Simulation summary

Hf3SiC in Cmcm, Au in dilute solid solution by r²SCAN -> dilute heat of solution of Au -0.41 eV, Au dissolution enthalpy under solute-saturated conditions 0.31 eV, volume change per Au solute atom 5.6 Å^3
Ca3Zn2P4 in C2/m by HSE -> valence-band N_v*K* at the HSE06 level 1.7, HSE06 hole effective mass along the lightest direction 0.16 m₀, HSE06-calculated hole mass m_h along the highest-mass direction 1.74 m₀, smallest HSE06-calculated vertical energy distance from the hole band to the next band near the VB edge 0.83 eV, assured N_v*K* for holes (HSE06) 1.7, assured hole DOS mass m_dh calculated with the HSE06 hybrid functional 0.45 m₀
KLaSiSe4 in P2_1 by r²SCAN+rVV10 -> incompressibility 24 GPa
SnIrSe in P2_1/c by r²SCAN -> incompressibility 131 GPa